First-principles data

Si(100)-(2×1), with one H on each dimer atom, surface Si atom (bonded to 3 Si, and to Co of the adsorbate; level with the adsorbate-free surface's top heavy atom) beside the adsorbed product of the step Si-H* + CoCp(CO)2 → Si-Co(CO)2* + CpH, coverage 0.85 per nm² by r2SCAN ΔSCF on r2SCAN+rVV10 geometries (remark: its lab check passed, but had no case like this; the product may have lower forms) => BE(Si 2p3/2) relative to E_vac of the surface prior to adsorption (single-line experimental calibration) 104.06 eV, Si 2p3/2 CLS relative to the substrate component 0.21 eV, ΔBE_initial(Si 2p3/2) vs. substrate peak 0.33 eV, Si 2p3/2 XPS shift due to final-state effects, measured from the substrate's own peak -0.12 eV
bare β-Si3N4 (0001) surface, surface Si atom (bonded to 3 N, and to C of the adsorbate; 0.2 Å below the adsorbate-free surface's top heavy atom; Si-N 1.61 to 1.79 Å, Si-adsorbate C 1.95 Å) beside reacted hexafluorobutadiene (split into C2F3 (on N and Si), C2F2 (on N and Si) and F (on Si)), areal coverage of 0.67 per square nanometer by HSE06 ΔSCF on r2SCAN+rVV10 geometries (remark: its lab check passed, but had no case like this; the surface is metastable, as it has a lower form; other products may be lower) => BE(Si 2p3/2) relative to E_vac of the surface prior to adsorption (single-line experimental calibration) 106.32 eV, Si 2p3/2 CLS relative to the substrate component -0.50 eV
AlN(0001) with 75% F coverage relative to the top-layer Al sites, Si atom (bonded to 3 C and N) of intact adsorbed SiMe3(NMe2), areal coverage of 1.00 per square nanometer by PBEsol ΔSCF on r2SCAN+rVV10 geometries (remark: its lab check passed, but had no case like this; the slab has an unscreened polarization field; the slab's own field lowers the top's lines by roughly 0.55 eV against the substrate's; a bond of the surface opens) => BE(Si 2p3/2) relative to E_vac of the surface prior to adsorption (single-line experimental calibration) 106.84 eV